crystal  space group  system  lab value  method  result
CoPtPdSi3  P4mm  at 20 GPa  -  r2SCAN  a-axis lattice constant 2.813 angstrom; c-axis lattice parameter 8.989 angstrom; density 10.38 g cm⁻³; average nearest-neighbor distance 2.453 angstrom
In2SeS  P-6m2, No. 187  +2% biaxial strain in the (0001) plane  -  r2SCAN+D3(BJ)  a-axis lattice constant 4.025 angstrom; c-axis lattice parameter 16.39 angstrom; density 4.919 g cm⁻³; average nearest-neighbor distance 2.602 angstrom; smallest first-neighbour distance of indium 2.560 angstrom; maximum distance from In to its first-shell neighbors 2.798 angstrom
Zr3S3Se2Te  P3m1, No. 156  -0.8% biaxial strain in the (0001) plane  -  r2SCAN+D3(BJ)  a-axis lattice constant 3.720 angstrom; c-axis lattice parameter 18.47 angstrom; density 4.918 g cm⁻³; average nearest-neighbor distance 2.636 angstrom; smallest first-neighbour distance of selenium 2.649 angstrom; maximum distance from Se to its first-shell neighbors 2.693 angstrom
orthorhombic calcium zirconium oxide  -  +0.8% uniaxial strain along [010]  CaZrO3 (perovskite, Pnma): a = 4.02 Å (pseudocubic cell, on the paper's own axes); unstrained CaZrO3 (perovskite type, Pnma): density 4.621 g/cm³ (X-ray cell volume)  r2SCAN  a-axis lattice constant 5.771 angstrom; cell parameter along the b axis 8.086 angstrom; c-axis lattice parameter 5.578 angstrom; density 4.576 g cm⁻³; average nearest-neighbor distance 2.149 angstrom; smallest first-neighbour distance of oxygen 2.095 angstrom